orthorhombic Ba2CaAu (Amm2, #38) by r2SCAN => formation energy from the elements -0.36 eV/atom
trigonal NbMo7C4 (P3m1, #156) by PET-MAD-S 1.6 (machine-learned potential) => G_Hill 103.0 GPa, Hill-averaged Young's modulus 272.0 GPa, highest phonon frequency at q = 0 for the cell used in the calculation 668.3 cm-1, energy relative to the composition-weighted average of Mo2C and Nb2C in their P-3m1 forms -7.909 meV atom⁻¹, Poisson's ratio (Hill) 0.321, aggregate compressional wave velocity VP 6.647 km s⁻¹
orthorhombic ordered Cs0.25Rb0.5K0.25I (Cmmm, #65) by LDA => formation energy from the elements -2.03 eV/atom
rhombohedral ordered Sc0.5In0.5N (R-3m, #166) by PBEsol => direction-averaged hole mass mh (harmonic mean) 0.399 m_0, G_Hill 110.1 GPa, Hill-averaged Young's modulus 278.2 GPa, elastic tensor component C11 386.7 GPa, elastic tensor component C12 114.5 GPa
trigonal BaLaSi2Ge2 (P-3m1, #164) by PET-OMat-S (machine-learned potential) => V/N 25.1 Å^3/atom
cubic SrPbF6 (Fm-3m, #225) by r2SCAN => me* 0.99 m_0
tetragonal MgZr4Cu (P4/mmm, #123) by HSE06 => V/N 21.6 Å^3/atom
rhombohedral Zr2InS (R3m, #160) by SOGGA11 => D(E) averaged from about 0.2 eV below to about 0.2 eV above EF 0.558 states/eV per atom, average Fermi velocity 3.799 10⁵ m/s